Computed values

crystal	symmetry	system	functional	remark	result
trigonal CdAs2O6	P-31m, #162	neutral arsenic self-interstitial, 27-atom cell, from the pure elements	r2SCAN+rVV10	doubtful: it includes the strain energy of another functional's geometry	defect formation energy 5.72 eV
tetragonal BaEuO2	P4/mmm, #123	-	r2SCAN	-	largest single-site spin moment (m_max) 6.749 μB